First-principles data

Q: What does HSE06 give for an indium-on-scandium substitution (InSc) in wolframite-type scandium niobate [P2/c] (on 1 of 4 sublattice sites)?
A: The energy of substitution is 5.47 eV.

Task: estimate the LAK result for a gallium-on-lead substitution (GaPb) in tetragonal PbSi3 [P-4m2] (on 1 of 8 sublattice sites) (remark: doubtful: it includes the strain energy of another functional's geometry).
Answer: energy of substitution -0.96 eV

Task: estimate the LDA result for Se substituting for As (site 6 of 6) in Ga8PAs6Sb [Pm] (1 in 12) (remark: doubtful: it includes the strain energy of another functional's geometry).
Answer: energy of substitution 0.20 eV

Q: What does r2SCAN give for a tellurium-on-arsenic substitution (TeAs) in rhombohedral MgNi2AsO6 [R3] (on 1 of 4 sublattice sites) (remark: doubtful)?
A: The energy of substitution is 0.69 eV.

Q: What does r2SCAN give for N substituting for O (site 2 of 3) in NaGeSbO5 [C2/c] (1 in 20)?
A: The energy of substitution is 4.81 eV.

Task: estimate the HSE06 result for a strontium-on-titanium substitution (SrTi) in half-Heusler TiPtGe [F-43m] (on 1 of 8 sublattice sites) (remark: doubtful: it includes the strain energy of another functional's geometry).
Answer: energy of substitution 3.45 eV

Task: estimate the HSE06 result for Si substituting for Bi in NiBiF5 [C2/c] (1 in 4) (remark: not the ground state).
Answer: energy of substitution 0.02 eV

Q: What does SOGGA give for a tin-on-indium substitution (SnIn) (site 1 of 3) in rhombohedral In3GaAl3P7 [R3m] (on 1 of 9 sublattice sites)?
A: The energy of substitution is 1.05 eV.